Computed values

According to HSE06, a randomly mixed alloy of Sc$_{0.923}$Al$_{0.077}$N (Fm-3m, #225) has a calculated E$_g$^SOC of 1.05 eV, a calculated min. direct E$_g$ (sampled k-points) of 2.21 eV and a calculated band gap bowing parameter of 3.58 eV.
At the r2SCAN+rVV10 level, C$_{13}$H$_{14}$Cl$_2$N$_2$Pb (P2$_1$/m, #11) shows an out-of-plane distance between a layer's outermost nuclei of 4.35 Å, a basal spacing of the crystal of 5.44 Å and a d$_{min}$ (interlayer, atom to atom) of 2.40 Å.
At the r²SCAN level, a random alloy of Ba2Y0.75Tm0.25RuO6 (Fm-3m) shows a mean absolute μ$_{spin}$(Ru) in atomic spheres (4f moments not included) of 1.56 μB and a mean absolute μ$_{spin}$(O) in atomic spheres (4f moments not included) of 0.11 μB.
According to HSE06, Y substituting for Cd (YCd) in InCd$_2$AgS$_4$ (I-42m, #121) has a charge-state transition level (0/+) referenced to the VBM of 1.74 eV and a donor ionization energy (0/+) of 0.03 eV.
According to r²SCAN, the (20-1) surface plane of α-zirconium oxyphosphate (terminated by O over O and P) has a γ$_{surf}$ of 0.73 J/m^2.
According to r2SCAN with HSE06 band edges, N on O's site in AlTaO4 (I41md) (site 8b at 0 0.19 0.76) (remark: further charges may be stable) has an acceptor ionization energy (−/0) of 1.62 eV and a charge-state transition level (−/0) under the CBM of 2.65 eV.
According to r²SCAN, a neutral N vacancy in Y2O2(CN2) (P-3m1) (N-rich) has a formation energy of the unrelaxed defect of 4.34 eV and a change in net magnetisation of 1 μB.
At the r2SCAN with HSE06 band edges level, interstitial Si in HP2-SiS2 (P21/c) shows an unpaired-spin count for q = +4 of 0.00, an unpaired-spin count for q = +2 of 0.00, an unpaired-spin count for q = 0 of 0.00, an unpaired-spin count for q = -1 of 1 and an unpaired-spin count for q = -2 of 0.00.
At the r²SCAN level, Pt in dilute solid solution in monostrontium ruthenate (SrRuO$_3$) (R-3c, #167) (remark: it replaces Ru; with a chemical potential of -1.2 eV for the replaced atom) shows a solution energy relative to the elemental solute of 0.96 eV.
According to r2SCAN with HSE06 band edges, Mg substituting for Al (MgAl) in Al$_2$GaN$_3$ (Cc, #9) (4a site, fractional coordinates 0, 0.25, 0.5, growth limit where the defect forms most readily) (remark: further charges may be stable) has a formation energy at the VBM for charge state 0 of 2.20 eV and a formation energy at the VBM for charge state -1 of 3.26 eV.
According to HSE06, Mg on Zr's site next to Mg on Zr's site in monoclinic ZrO2 (P21/c) (remark: the host may rearrange around Mg_Zr–Mg_Zr(0)) has an E$_{bind}$ (neutral pair from neutral constituents, energy released on pairing) of 1.15 eV.
At the HSE06 level, TlNbOBr4 (C2) shows a calculated band gap energy E$_g$ of the free-standing monolayer of 1.96 eV.
At the r²SCAN level, a random alloy of Cu0.746Rh0.254 (Fm-3m) shows an average Cu–Cu nearest-neighbor distance of 2.57 Å, an average Cu–Rh nearest-neighbor distance of 2.60 Å and an average Rh–Rh nearest-neighbor distance of 2.61 Å.
At the HSE06 level, the (10-14) surface plane of rhombohedral ferric sulphate (terminated by O over Fe$_2$O$_3$, from the bulk band edges) shows an ionization energy of 9.03 eV.
At the r²SCAN level, the (21-2) surface of Ta3S5 (P1) (ending in 2 Ta (out of 5 Ta) over 5 S) shows a work function of 3.60 eV.
At the r²SCAN level, the (100) surface plane of Zn$_2$AgCu (P4/mmm, #123) (terminated by a half-occupied layer of Zn over CuAg) shows a γ$_{surf}$ of 1.36 J/m^2.
At the HSE06 level, a H interstitial defect (H$_{\mathrm{i}}$) in InScCu$_2$O$_4$ (P-3m1, #164) shows a charge-state transition level (0/+) referenced to the VBM of 1.45 eV and a donor ionization energy (0/+) of 0.66 eV.
At the r2SCAN+rVV10 with HSE06 band edges level, Al substituting for Sc (AlSc) in scandium sesquitelluride (Sc$_2$Te$_3$) (Fddd, #70) (16g position, fractional coordinates 0.12, 0.12, 0.04, growth environment where the defect forms most readily) shows an energy of defect formation with the Fermi level at the gap centre of 0.51 eV.
According to HSE06, the (001) surface plane of C$_8$H$_{12}$MgN$_2$O$_8$ (P2$_1$/c, #14) (terminated by a half-occupied layer of O over H, 2 H, O, C, CHO, CH$_2$N, MgC$_2$O$_2$, CH$_2$N, CHO, C, O, 2 H, H, 2 O and H, from the bulk band edges) has an electron affinity (EA) of 2.14 eV.
According to DD-RSH-CAM, interstitial Lu (Lu$_{\mathrm{i}}$) in AlLu$_3$O$_6$ (Cmc2$_1$, #36) has a charge-state transition level (+/3+) referenced to the VBM of 5.07 eV, a charge-state transition level (+/3+) under the CBM of 2.17 eV, a charge-state transition level (0/+) referenced to the VBM of 6.73 eV, a donor ionization energy (0/+) of 0.52 eV, a charge-state transition level (2−/0) referenced to the VBM of 6.80 eV and a charge-state transition level (2−/0) under the CBM of 0.45 eV.
At the r²SCAN level, the (010) surface plane of ZrCdRbF$_7$ (Cmcm, #63) (terminated by a half-occupied layer of Rb over F) shows a γ$_{surf}$ of 0.33 J/m^2.
At the r2SCAN+U level, the (010) surface plane of NiV$_2$O$_{10}$P$_2$ (P2$_1$/c, #14) (terminated by a half-occupied layer of O over V, from the bulk band edges) shows an electron affinity (EA) of 4.51 eV.
At the HSE06 level, the (010) surface plane of InBiBa$_2$Se$_5$ (Cmc2$_1$, #36) (terminated by Se over Se, from the bulk band edges) shows an ionization energy of 6.12 eV.
According to HSE06, F substituting for S (FS) in ordered CuGaSe$_{1.5}$S$_{0.5}$ (C2, #5) has a charge-state transition level (−/+) referenced to the VBM of 1.12 eV and a charge-state transition level (−/+) under the CBM of 0.42 eV.
At the r2SCAN+U level, a neutral Ni vacancy in Ni5O4(AsO4)2 (C2) (site 2a at 0 0.66 0, Ni-rich) shows a change in net magnetisation of 2 μB.
At the r²SCAN level, the (101) surface plane of lanthanum aluminum germanide (LaAlGe) (I4$_1$md, #109) (terminated by La over Al) shows a work function of 2.78 eV.
At the r²SCAN level, a dilute Si solute in AlB2-type MgB2 (P6/mmm) (remark: it replaces B; with a chemical potential of -0.27 eV for the replaced atom) shows a solution energy relative to the elemental solute of 0.83 eV.
At the r2SCAN+rVV10 with HSE06 band edges level, interstitial Sr in SrMg2Sb2 (P-3m1) (in the growth that favours it most) (remark: further charges may be stable) shows a formation energy at the VBM for charge state +2 of -0.28 eV, a formation energy at the VBM for charge state +1 of 1.12 eV and a formation energy at the VBM for charge state 0 of 2.60 eV.
According to r2SCAN with HSE06 band edges, Si on Al's site in YAlO3 (Pnma) (in the growth that favours it most) has a formation energy at the VBM for charge state +1 of -3.03 eV, a formation energy at the VBM for charge state -1 of 10.57 eV, a formation energy at the VBM for charge state -2 of 17.12 eV and a formation energy at the VBM for charge state -3 of 23.27 eV.
At the HSE06 level, Ti substituting for Ta (TiTa) in calcium pyrotantalate (Ca$_2$Ta$_2$O$_7$) (C2/m, #12) (remark: further charges may be stable) shows a charge-state transition level (−/+) referenced to the VBM of 1.38 eV and a charge-state transition level (−/+) under the CBM of 4.87 eV.
According to r2SCAN+rVV10, the (111) surface of La3InTe6 (Cmc21) (ending in La over Te, from the bulk band edges) has an electron affinity (EA) of 3.94 eV.
At the r²SCAN level, the (001) surface plane of InZn$_3$Sr$_3$ (Cmcm, #63) (terminated by a half-occupied layer of SrZn over Sr) shows a work function of 2.92 eV.